Simulation summary

LAK run on Mo3W4 (Fmmm) finished: volume = 16.4 Å³ per atom